Relaxed structures from a DFT study of these cases:
- a C vacancy with added H near the interface of nitrided SiO2 on the polar faces of 4H-SiC
- a C vacancy near the interface of nitrided SiO2 on the polar faces of 4H-SiC

They can include metastable forms and reference structures, such as a clean host or a free molecule. Learned potentials proposed many of the starting structures, and made any amorphous part.

A periodic cell (C82H4N13O62Si122, net moment 1 μB), relaxed in r2SCAN:
283
Lattice="11.0972 0 0 -0.4268 11.089 0 -0.4669 -0.38 26.8402" pbc="T T T"
C 7.987 0.705 0.536
C 2.027 2.063 0.708
C 3.289 7.291 0.686
C 0.211 7.951 0.68
C 10.131 2.943 0.791
C 6.344 6.519 0.75
N 5.008 1.383 0.912
C 1.218 5.062 0.856
N 8.378 8.786 0.875
N 5.409 9.568 0.854
N 2.452 10.253 0.93
N 10.544 10.973 0.888
N 7.098 3.615 0.963
N 4.197 4.289 0.963
N 9.253 5.827 1
Si 7.108 10.008 1.241
Si 1.578 0.327 1.349
Si 9.73 1.138 1.299
Si 6.684 1.909 1.34
Si 5.031 7.855 1.27
Si 1.996 8.553 1.321
Si 10.047 9.29 1.286
Si 4.143 10.762 1.347
Si 3.761 2.594 1.351
Si 0.766 3.337 1.418
Si 8.78 4.14 1.426
Si 5.845 4.781 1.43
Si 2.948 5.517 1.418
Si 8.052 7.079 1.398
Si -0.156 6.253 1.459
C 1.579 0.381 3.237
C 9.685 1.136 3.203
C 6.715 1.864 3.229
C 3.717 2.597 3.247
C 4.998 7.774 3.187
C 1.995 8.498 3.216
C 10.127 9.24 3.199
C 7.136 10.029 3.169
C 4.149 10.737 3.233
C 0.749 3.339 3.284
C 8.835 4.092 3.295
C 5.859 4.831 3.298
C 2.887 5.565 3.286
C -0.118 6.288 3.31
C 7.983 7.059 3.274
Si 3.715 9.007 3.843
Si 8.842 10.489 3.836
Si 6.29 0.146 3.852
Si 3.291 0.876 3.87
Si 0.3 1.611 3.869
Si 8.412 2.356 3.882
Si 5.43 3.093 3.892
Si 2.457 3.832 3.908
Si 10.551 4.563 3.92
Si 7.56 5.331 3.919
Si 4.586 6.066 3.9
Si 1.593 6.784 3.893
Si 9.693 7.54 3.9
Si 6.702 8.3 3.852
Si 0.722 9.74 3.855
C 6.302 0.147 5.742
C 3.716 9.007 5.748
C 8.843 10.481 5.747
C 3.296 0.88 5.761
C 0.298 1.615 5.757
C 8.421 2.354 5.778
C 5.437 3.096 5.784
C 2.452 3.837 5.795
C 10.554 4.569 5.802
C 7.561 5.325 5.802
C 4.582 6.067 5.791
C 1.588 6.782 5.779
C 9.691 7.537 5.79
C 6.697 8.285 5.765
C 0.726 9.737 5.75
Si 4.174 10.743 6.344
Si 1.577 0.38 6.353
Si 9.696 1.11 6.39
Si 6.717 1.864 6.405
Si 3.731 2.602 6.406
Si 0.743 3.334 6.409
Si 8.839 4.085 6.406
Si 5.854 4.827 6.421
Si 2.878 5.567 6.416
Si -0.125 6.303 6.409
Si 7.98 7.052 6.417
Si 4.994 7.79 6.41
Si 2.006 8.503 6.376
Si 10.121 9.258 6.404
Si 7.135 10.003 6.396
C 1.58 0.372 8.226
C 4.194 10.753 8.209
C 9.704 1.099 8.275
C 6.719 1.868 8.299
C 3.736 2.606 8.291
C 0.748 3.326 8.298
C 8.834 4.088 8.281
C 5.846 4.827 8.313
C 2.876 5.575 8.303
C -0.129 6.308 8.29
C 7.977 7.047 8.313
C 4.985 7.79 8.31
C 1.997 8.501 8.266
C 10.12 9.258 8.303
C 7.13 10 8.298
Si 2.477 10.244 8.713
Si -0.097 -0.116 8.939
Si 7.997 0.632 8.934
Si 5.01 1.373 8.923
Si 2.048 2.052 8.9
Si 10.102 2.833 8.871
Si 7.135 3.599 8.937
Si 1.164 5.088 8.899
Si 9.267 5.806 8.936
Si 6.262 6.556 8.947
Si 8.408 8.776 8.941
Si 5.413 9.514 8.932
Si 4.139 4.335 8.954
Si 3.273 7.307 8.96
Si 0.291 8.025 8.95
H 2.696 10.318 10.17
C 10.093 2.823 10.723
C 7.999 0.637 10.836
C 5.016 1.402 10.83
C 2.071 1.95 10.772
C 7.138 3.61 10.834
C 1.16 5.076 10.762
C 9.255 5.798 10.839
C 6.242 6.564 10.847
C 8.38 8.782 10.84
C 5.359 9.524 10.849
C -0.081 -0.127 10.852
C 4.123 4.351 10.867
C 3.217 7.373 10.88
C 0.233 7.996 10.867
Si 0.75 3.273 11.165
Si 9.734 1.13 11.448
Si 8.867 4.06 11.443
Si 7.968 7.048 11.446
Si 6.718 1.885 11.452
Si 3.697 2.595 11.477
Si 5.851 4.832 11.485
Si 2.816 5.58 11.504
Si -0.135 6.254 11.499
Si 4.946 7.788 11.504
Si 10.088 9.269 11.489
Si 7.094 10.017 11.466
Si 1.653 0.211 11.642
Si 1.852 8.585 11.605
Si 4.151 10.817 11.553
C 0.742 3.306 12.89
C 9.73 1.163 13.347
C 6.688 1.885 13.326
C 7.987 7.055 13.314
C 3.688 2.603 13.395
C 8.901 4.046 13.363
C 5.896 4.834 13.4
C 2.816 5.507 13.443
C 4.953 7.732 13.43
C 10.107 9.303 13.412
C 7.105 10.011 13.357
C 4.145 10.718 13.434
C -0.136 6.242 13.458
C 1.942 8.468 13.467
C 1.583 0.402 13.608
Si 0.359 1.832 13.935
Si 8.413 2.356 13.937
Si 2.213 3.733 13.905
Si -0.374 4.374 13.907
Si 7.656 5.325 13.933
Si 6.267 0.165 13.987
Si 5.424 3.129 14.005
Si 9.667 7.573 13.978
Si 6.689 8.264 13.984
Si 3.672 8.98 13.981
Si 8.804 10.549 13.962
Si 3.332 0.891 14.075
Si 4.545 5.967 14.064
Si 1.553 6.714 14.128
Si 0.7 9.733 14.155
C 0.728 3.313 15.212
H 6.702 8.258 15.465
O 8.413 2.196 15.58
O 7.939 5.439 15.552
O 3.479 8.927 15.607
O 8.564 10.737 15.601
N 6.326 0.425 15.729
O 3.655 0.99 15.694
O 4.548 5.688 15.707
N 9.5 7.754 15.694
N 5.392 3.116 15.768
N 1.616 6.765 15.907
N 0.72 9.406 15.895
Si 7.949 0.764 16.221
Si 5.086 1.483 16.33
H 0.708 3.301 16.301
Si 2.123 8.407 16.339
Si 8.976 6.298 16.451
Si 5.006 4.504 16.745
O 10.341 5.417 16.734
Si 10.454 8.746 16.75
Si 0.593 6.227 17.217
O 6.109 5.175 17.737
O 7.951 0.879 17.8
O 3.901 3.933 17.833
O 8.217 6.758 17.771
O 0.005 7.651 17.773
O 4.948 1.544 17.948
O 2.588 8.373 17.864
O 9.719 9.658 17.869
Si 6.867 6.349 18.544
O 1.153 5.63 18.64
O 5.955 7.681 18.7
O 0.291 0.621 18.817
Si 3.998 2.6 18.767
O 2.526 1.968 18.963
Si 10.004 10.462 19.238
Si 7.628 0.395 19.299
O 6.04 10.343 19.336
Si 2.473 8.833 19.392
O 2.08 10.401 19.386
Si 1.728 0.722 19.566
O 9.013 -0.214 19.829
Si 5.543 8.84 19.755
O 7.424 5.813 19.956
Si 0.678 6.363 20.049
O 3.955 8.775 20.023
O 10.136 6.217 20.137
O 1.436 7.819 20.132
O 7.395 1.743 20.155
O 4.61 2.84 20.234
O -0.379 9.796 20.572
Si 8.797 5.524 20.767
O 8.919 3.896 20.881
O 1.414 0.858 21.165
O 6.243 8.444 21.151
Si 7.91 2.714 21.358
O 1.186 5.624 21.405
Si 5.117 2.628 21.75
Si 0.209 10.67 21.832
O 6.54 3.389 21.925
O 5.42 1.079 22.149
O 8.568 6.148 22.231
O 7.591 10.427 22.171
O 8.647 1.837 22.508
Si 6.603 9.206 22.513
O 10.526 0.048 22.776
O 3.972 3.128 22.76
O 1.264 9.904 22.797
Si 8.971 0.329 23.006
Si 1.287 5.777 23.005
O 5.297 9.811 23.242
O 2.345 6.92 23.437
Si 5.273 0.241 23.527
Si 7.722 6.615 23.502
O 7.327 8.168 23.473
O 1.82 4.376 23.58
O 6.391 5.706 23.662
O -0.107 6.136 23.729
O 3.715 0.229 23.874
Si 3.18 3.665 24.05
Si 2.033 10.357 24.157
O 8.628 0.011 24.574
O 4.587 7.319 24.691
O 6.142 0.869 24.764
O 4.198 4.681 24.789
Si 5.294 5.863 24.828
O 8.627 6.533 24.819
Si 2.989 7.523 24.783
O 2.57 9.058 24.928
O 1.499 0.129 25.122
O 2.652 2.527 25.073
Si 10.121 6.053 25.092
O -0.055 2.16 25.2
O 8.268 2.371 25.342
Si 7.6 0.868 25.506
O 9.983 4.469 25.453
Si 1.42 1.651 25.675
Si 9.733 2.912 25.812
O 2.524 6.699 26.111
O -0.287 7.147 26.111
O 6.135 5.867 26.201
H 0.796 4.69 26.606

A periodic cell (C82H4N13O62Si122, net moment 1 μB), relaxed in r2SCAN:
283
Lattice="11.0972 0 0 -0.4268 11.089 0 -0.4669 -0.38 26.8402" pbc="T T T"
C 8.005 0.711 0.545
C 2.044 2.067 0.717
C 3.304 7.298 0.698
C 0.227 7.957 0.692
C 10.147 2.948 0.8
C 6.359 6.526 0.757
N 5.025 1.389 0.925
C 1.234 5.067 0.87
N 8.398 8.795 0.887
N 5.426 9.576 0.866
N 2.47 10.259 0.944
N 10.564 10.979 0.901
N 7.116 3.621 0.97
N 4.212 4.296 0.975
N 9.273 5.834 1.01
Si 9.75 1.144 1.311
Si 6.702 1.915 1.35
Si 5.047 7.863 1.281
Si 2.013 8.561 1.336
Si 10.068 9.298 1.302
Si 7.126 10.016 1.253
Si 1.597 0.333 1.365
Si 3.777 2.599 1.363
Si 0.782 3.34 1.43
Si 8.797 4.147 1.434
Si 5.862 4.788 1.438
Si 2.963 5.526 1.431
Si 8.07 7.086 1.404
Si 4.16 10.768 1.362
Si -0.137 6.26 1.474
C 9.709 1.143 3.217
C 6.735 1.871 3.238
C 5.015 7.783 3.198
C 2.014 8.509 3.234
C 10.151 9.248 3.216
C 7.156 10.037 3.18
C 4.166 10.744 3.249
C 1.601 0.387 3.255
C 3.733 2.603 3.26
C 0.766 3.342 3.298
C 8.854 4.1 3.301
C 5.877 4.839 3.303
C 2.901 5.576 3.299
C -0.096 6.298 3.325
C 8.002 7.067 3.28
Si 8.864 10.496 3.847
Si 6.307 0.152 3.865
Si 3.309 0.881 3.891
Si 0.327 1.612 3.895
Si 8.434 2.364 3.888
Si 5.448 3.1 3.897
Si 2.474 3.841 3.916
Si 10.57 4.572 3.928
Si 7.578 5.339 3.923
Si 4.603 6.073 3.906
Si 1.613 6.801 3.919
Si 9.712 7.549 3.911
Si 6.721 8.307 3.858
Si 3.732 9.016 3.863
Si 0.747 9.749 3.884
C 6.319 0.153 5.755
C 3.319 0.886 5.784
C 0.335 1.611 5.793
C 8.446 2.362 5.781
C 5.455 3.103 5.786
C 2.467 3.849 5.8
C 10.573 4.581 5.807
C 7.579 5.334 5.804
C 4.599 6.072 5.794
C 1.611 6.811 5.814
C 9.711 7.548 5.8
C 6.717 8.291 5.768
C 3.737 9.017 5.77
C 0.755 9.748 5.788
C 8.868 10.489 5.754
Si 1.623 0.374 6.423
Si 9.721 1.117 6.398
Si 6.739 1.872 6.401
Si 3.747 2.614 6.407
Si 0.758 3.345 6.416
Si 8.857 4.095 6.407
Si 5.871 4.834 6.42
Si 2.894 5.577 6.423
Si -0.105 6.316 6.419
Si 7.999 7.06 6.419
Si 5.014 7.792 6.413
Si 2.038 8.538 6.445
Si 10.145 9.268 6.42
Si 7.159 10.009 6.393
Si 4.188 10.747 6.376
C 4.232 10.76 8.239
C 1.644 0.364 8.326
C 9.726 1.107 8.279
C 6.746 1.883 8.287
C 3.746 2.62 8.286
C 0.753 3.346 8.298
C 8.849 4.101 8.28
C 5.861 4.833 8.31
C 2.889 5.576 8.306
C -0.113 6.323 8.297
C 7.997 7.054 8.314
C 5.006 7.784 8.305
C 10.148 9.27 8.319
C 7.166 10.002 8.286
C 2.043 8.547 8.366
Si 8.012 0.637 8.924
Si 5.037 1.399 8.899
Si 2.051 2.09 8.907
Si 10.109 2.845 8.871
Si 7.149 3.609 8.93
Si 4.155 4.34 8.95
Si 1.174 5.103 8.903
Si 9.281 5.815 8.938
Si 6.282 6.558 8.944
Si 8.435 8.78 8.94
Si 5.461 9.503 8.912
Si -0.072 -0.101 8.954
Si 3.298 7.293 8.973
Si 0.316 8.035 8.969
Si 2.596 10.28 8.998
C 10.074 2.837 10.723
C 7.981 0.638 10.821
C 4.993 1.403 10.787
C 2.03 2.087 10.768
C 7.126 3.605 10.825
C 1.149 5.109 10.771
C 9.246 5.793 10.842
C 6.256 6.557 10.842
C 8.399 8.786 10.836
C 5.393 9.494 10.806
C -0.1 -0.099 10.86
C 4.135 4.34 10.861
C 3.255 7.281 10.885
C 0.223 7.983 10.876
Si 0.711 3.341 11.176
Si 4.031 10.753 11.262
Si 9.696 1.146 11.445
Si 6.686 1.879 11.422
Si 8.843 4.06 11.445
Si 7.971 7.052 11.444
Si 7.09 10.007 11.438
Si 3.695 2.607 11.458
Si 5.852 4.83 11.48
Si 2.827 5.536 11.511
Si -0.159 6.253 11.509
Si 4.966 7.772 11.493
Si 10.097 9.279 11.496
H 1.784 9.954 11.522
Si 1.538 0.461 11.628
Si 1.881 8.376 11.597
C 0.695 3.318 12.903
C 4.024 10.687 13.243
C 9.683 1.166 13.344
C 6.637 1.877 13.288
C 7.966 7.055 13.312
C 7.063 10.006 13.322
C 3.655 2.602 13.367
C 8.863 4.039 13.368
C 5.875 4.829 13.397
C 4.934 7.723 13.418
C 10.075 9.305 13.406
C 2.796 5.489 13.451
C -0.167 6.236 13.469
C 1.906 8.422 13.455
C 1.518 0.429 13.581
Si 6.179 0.146 13.881
Si 8.354 2.345 13.925
Si 2.179 3.724 13.908
Si -0.417 4.376 13.924
Si 7.63 5.326 13.936
Si 3.63 8.97 13.921
Si 8.756 10.547 13.945
Si 3.283 0.877 13.989
Si 0.3 1.846 13.954
Si 5.386 3.121 13.984
Si 9.642 7.573 13.979
Si 6.662 8.266 13.972
Si 4.526 5.959 14.064
Si 1.527 6.691 14.14
Si 0.67 9.729 14.119
C 0.691 3.317 15.227
H 6.685 8.272 15.453
N 6.231 0.381 15.639
O 3.602 0.949 15.611
O 8.322 2.165 15.564
O 7.923 5.445 15.552
O 3.456 8.953 15.556
O 8.496 10.713 15.58
N 5.342 3.093 15.747
O 4.542 5.681 15.707
N 9.48 7.763 15.693
N 1.607 6.768 15.909
N 0.706 9.411 15.861
Si 7.849 0.721 16.172
Si 5.013 1.449 16.275
H 0.677 3.3 16.316
Si 2.115 8.423 16.312
Si 8.954 6.31 16.454
Si 4.992 4.485 16.737
O 10.321 5.433 16.741
Si 10.446 8.757 16.733
Si 0.579 6.239 17.218
O 6.102 5.154 17.729
O 7.825 0.828 17.752
O 3.893 3.92 17.831
O 8.185 6.771 17.77
O -0.003 7.669 17.762
O 2.582 8.404 17.838
O 9.718 9.677 17.847
O 4.869 1.496 17.894
Si 6.842 6.336 18.544
O 1.139 5.639 18.638
Si 3.97 2.572 18.744
O 5.914 7.656 18.716
O 0.254 0.643 18.822
O 2.484 1.98 18.949
Si 9.977 10.472 19.226
Si 7.575 0.375 19.272
Si 2.442 8.844 19.373
O 5.992 10.323 19.352
O 2.046 10.411 19.37
Si 1.696 0.733 19.561
O 8.97 -0.221 19.783
Si 5.502 8.819 19.769
O 7.41 5.805 19.954
Si 0.66 6.369 20.047
O 3.913 8.766 20.026
O 7.37 1.736 20.119
O 10.12 6.209 20.129
O 1.401 7.833 20.109
O 4.596 2.776 20.212
O -0.413 9.815 20.57
Si 8.785 5.509 20.76
O 8.906 3.879 20.853
O 1.399 0.866 21.162
O 6.197 8.429 21.168
Si 7.888 2.702 21.325
O 1.176 5.644 21.405
Si 5.106 2.61 21.733
Si 0.192 10.68 21.83
O 6.521 3.389 21.885
O 5.433 1.074 22.161
O 8.569 6.116 22.233
O 7.601 10.399 22.15
O 8.612 1.824 22.482
Si 6.6 9.194 22.517
O 3.965 3.123 22.742
O 10.515 0.064 22.778
O 1.25 9.914 22.794
Si 8.953 0.323 22.992
Si 1.288 5.781 23.007
O 5.32 9.817 23.275
O 2.351 6.916 23.443
Si 5.28 0.244 23.544
Si 7.729 6.598 23.504
O 7.335 8.151 23.462
O 1.821 4.373 23.567
O 6.398 5.692 23.671
O -0.101 6.141 23.74
O 3.716 0.225 23.866
Si 3.181 3.662 24.038
Si 2.031 10.358 24.152
O 8.604 0.008 24.559
O 4.593 7.317 24.689
O 6.135 0.886 24.785
O 4.199 4.679 24.778
Si 5.296 5.859 24.831
O 8.635 6.529 24.822
Si 2.996 7.524 24.786
O 2.571 9.057 24.921
O 1.507 0.129 25.129
O 2.66 2.528 25.068
Si 10.129 6.056 25.104
O -0.042 2.161 25.209
O 8.285 2.369 25.345
Si 7.603 0.873 25.511
O 9.997 4.472 25.464
Si 1.433 1.652 25.683
Si 9.748 2.914 25.822
O 2.537 6.708 26.122
O -0.28 7.153 26.123
O 6.134 5.866 26.207
H 0.81 4.693 26.62

A periodic cell (C82H4N13O62Si122, net moment 1 μB), relaxed in r2SCAN:
283
Lattice="11.0972 0 0 -0.4268 11.089 0 -0.4669 -0.38 26.8402" pbc="T T T"
C 7.982 0.684 0.549
C 2.023 2.04 0.718
C 3.281 7.269 0.695
C 0.203 7.928 0.687
C 10.125 2.922 0.801
C 6.335 6.495 0.757
N 5.001 1.356 0.929
C 1.209 5.036 0.865
N 8.368 8.766 0.891
N 5.4 9.546 0.871
N 2.445 10.229 0.945
N 10.539 10.951 0.902
N 7.089 3.586 0.976
N 4.189 4.261 0.974
N 9.242 5.802 1.007
Si 9.726 1.116 1.314
Si 5.022 7.833 1.282
Si 1.988 8.53 1.335
Si 10.041 9.269 1.298
Si 7.098 9.988 1.258
Si 1.573 0.305 1.365
Si 6.676 1.881 1.358
Si 3.753 2.566 1.368
Si 0.759 3.31 1.431
Si 8.77 4.114 1.435
Si 5.837 4.755 1.438
Si 2.94 5.492 1.425
Si 8.043 7.055 1.407
Si 4.134 10.737 1.367
Si -0.166 6.228 1.464
C 9.681 1.113 3.221
C 4.989 7.751 3.199
C 1.986 8.474 3.231
C 10.12 9.218 3.213
C 7.123 10.009 3.19
C 1.574 0.356 3.255
C 6.704 1.834 3.25
C 3.708 2.566 3.265
C 0.741 3.308 3.299
C 8.825 4.065 3.302
C 5.85 4.806 3.305
C 2.879 5.538 3.291
C -0.128 6.263 3.314
C 7.974 7.036 3.281
C 4.136 10.712 3.255
Si 6.268 0.118 3.887
Si 3.281 0.845 3.902
Si 0.299 1.578 3.897
Si 8.402 2.33 3.896
Si 5.421 3.067 3.906
Si 2.449 3.804 3.916
Si 10.542 4.535 3.923
Si 7.551 5.307 3.925
Si 4.578 6.041 3.905
Si 1.584 6.757 3.898
Si 9.684 7.517 3.905
Si 6.694 8.277 3.861
Si 3.705 8.984 3.864
Si 0.716 9.717 3.876
Si 8.831 10.467 3.85
C 6.264 0.116 5.793
C 3.284 0.846 5.802
C 0.303 1.575 5.796
C 8.407 2.327 5.79
C 5.425 3.071 5.797
C 2.443 3.805 5.799
C 10.543 4.538 5.801
C 7.552 5.304 5.806
C 4.575 6.042 5.793
C 1.579 6.752 5.779
C 9.683 7.516 5.792
C 6.691 8.264 5.77
C 3.704 8.979 5.771
C 0.721 9.71 5.774
C 8.829 10.461 5.758
Si 1.586 0.331 6.428
Si 9.687 1.088 6.404
Si 6.7 1.838 6.423
Si 3.721 2.574 6.422
Si 0.733 3.307 6.415
Si 8.827 4.061 6.409
Si 5.846 4.804 6.423
Si 2.87 5.535 6.407
Si -0.135 6.274 6.4
Si 7.973 7.032 6.417
Si 4.991 7.765 6.414
Si 1.998 8.473 6.395
Si 10.11 9.24 6.41
Si 7.122 9.981 6.41
Si 4.127 10.7 6.43
C 1.598 0.312 8.334
C 9.689 1.088 8.287
C 6.698 1.846 8.313
C 3.725 2.578 8.306
C 0.736 3.307 8.297
C 8.82 4.071 8.282
C 5.842 4.807 8.314
C 2.874 5.528 8.285
C -0.147 6.275 8.274
C 7.975 7.034 8.312
C 4.99 7.766 8.306
C 1.987 8.432 8.264
C 10.111 9.249 8.304
C 7.122 9.984 8.308
C 4.123 10.694 8.342
Si 7.983 0.621 8.943
Si 2.032 2.043 8.916
Si 10.09 2.826 8.875
Si 7.125 3.582 8.941
Si 1.158 5.074 8.886
Si 9.256 5.79 8.93
Si 6.266 6.538 8.943
Si 3.286 7.243 8.927
Si 0.269 7.989 8.919
Si 8.406 8.765 8.942
Si -0.114 -0.119 8.958
Si 4.99 1.347 8.951
Si 4.139 4.307 8.951
Si 5.418 9.485 8.956
Si 2.421 10.087 9.014
C 10.082 2.85 10.728
C 1.157 5.12 10.749
C 7.984 0.65 10.845
C 5.016 1.422 10.845
C 2.035 2.08 10.779
C 7.141 3.621 10.838
C 9.261 5.813 10.832
C 6.265 6.562 10.839
C 3.272 7.288 10.829
C 0.241 8.015 10.821
C 8.408 8.794 10.837
C -0.115 -0.081 10.866
C 4.138 4.345 10.861
C 5.413 9.505 10.86
Si 0.722 3.356 11.172
Si 1.952 8.574 11.319
Si 8.862 4.087 11.447
Si 7.982 7.064 11.439
H 3.009 -0.136 11.531
Si 9.701 1.167 11.458
Si 6.715 1.908 11.46
Si 3.7 2.625 11.485
Si 5.858 4.842 11.483
Si 2.835 5.568 11.481
Si -0.132 6.293 11.476
Si 4.971 7.771 11.489
Si 10.113 9.293 11.477
Si 7.123 10.019 11.473
Si 4.223 10.819 11.523
Si 1.522 0.484 11.652
C 0.724 3.367 12.9
C 6.689 1.921 13.333
C 7.992 7.089 13.305
C 1.974 8.594 13.276
C 9.72 1.211 13.356
C 3.682 2.649 13.398
C 8.899 4.09 13.371
C 5.897 4.864 13.4
C 2.82 5.55 13.416
C -0.132 6.303 13.428
C 4.96 7.755 13.408
C 10.11 9.346 13.386
C 7.115 10.04 13.361
C 4.165 10.765 13.406
C 1.555 0.493 13.604
Si 8.407 2.401 13.949
Si 2.204 3.788 13.906
Si -0.378 4.442 13.913
Si 7.654 5.366 13.933
Si 3.681 9.03 13.902
Si 6.277 0.198 13.987
Si 0.335 1.906 13.966
Si 5.423 3.163 14.008
Si 1.566 6.796 14.037
Si 9.67 7.622 13.957
Si 6.69 8.292 13.976
Si 8.809 10.588 13.96
Si 3.334 0.933 14.056
Si 4.543 6 14.057
Si 0.712 9.793 14.069
C 0.724 3.39 15.224
O 7.936 5.493 15.549
H 6.691 8.273 15.458
O 3.468 8.964 15.523
O 8.407 2.233 15.592
O 8.573 10.774 15.599
N 6.329 0.45 15.73
O 3.658 1.008 15.677
O 4.536 5.708 15.7
N 9.495 7.815 15.671
N 5.388 3.141 15.769
N 1.625 6.839 15.83
N 0.735 9.455 15.813
Si 7.952 0.793 16.223
Si 5.083 1.505 16.325
H 0.71 3.382 16.313
Si 2.129 8.469 16.287
Si 8.978 6.361 16.434
Si 5.008 4.531 16.742
O 10.35 5.485 16.692
Si -0.623 8.811 16.698
Si 0.612 6.29 17.156
O 6.123 5.208 17.716
O 0.039 7.717 17.716
O 7.958 0.9 17.802
O 3.918 3.962 17.847
O 8.23 6.808 17.766
O 2.606 8.448 17.81
O 9.768 9.722 17.835
O 4.937 1.561 17.942
Si 6.88 6.376 18.531
O 1.162 5.681 18.583
O 5.962 7.701 18.694
O 0.286 0.679 18.845
Si 4.008 2.624 18.774
O 2.531 2.01 18.986
Si 10.019 10.492 19.229
Si 7.637 0.403 19.298
O 6.038 10.363 19.329
Si 2.476 8.873 19.35
O 2.078 10.44 19.366
Si 1.732 0.759 19.581
Si 5.542 8.86 19.746
O 9.013 -0.235 19.816
O 7.441 5.821 19.935
Si 0.689 6.389 20.01
O 3.952 8.799 19.994
O 10.147 6.226 20.109
O 1.442 7.848 20.079
O 7.419 1.748 20.162
O 4.636 2.846 20.238
O -0.363 9.816 20.558
Si 8.811 5.534 20.751
O 8.933 3.906 20.878
O 6.234 8.46 21.144
O 1.43 0.869 21.184
Si 7.931 2.721 21.364
O 1.198 5.664 21.376
Si 5.138 2.624 21.756
Si 0.218 10.674 21.832
O 6.559 3.388 21.935
O 5.439 1.074 22.152
O 8.572 6.158 22.214
O 7.589 10.438 22.173
O 8.671 1.844 22.513
Si 6.604 9.211 22.51
O 10.53 0.036 22.776
O 3.991 3.112 22.768
O 1.269 9.899 22.795
Si 8.977 0.33 23.011
Si 1.294 5.78 22.984
O 5.3 9.806 23.248
O 2.345 6.919 23.442
Si 5.277 0.237 23.531
O 1.833 4.369 23.53
Si 7.726 6.614 23.491
O 7.333 8.168 23.46
O 6.393 5.709 23.662
O -0.1 6.114 23.723
O 3.717 0.228 23.87
Si 3.179 3.659 24.042
Si 2.039 10.353 24.156
O 8.63 0.009 24.578
O 4.587 7.314 24.701
O 6.141 0.859 24.775
O 4.192 4.68 24.784
Si 5.295 5.858 24.829
O 8.635 6.525 24.805
Si 2.989 7.518 24.79
O 2.575 9.054 24.93
O 1.503 0.123 25.121
O 2.636 2.535 25.072
Si 10.125 6.038 25.087
O -0.061 2.145 25.21
O 8.261 2.36 25.355
Si 7.598 0.855 25.517
O 9.978 4.456 25.457
Si 1.418 1.642 25.682
Si 9.728 2.899 25.823
O 2.519 6.693 26.116
O -0.29 7.129 26.115
O 6.131 5.849 26.206
H 0.785 4.658 26.615
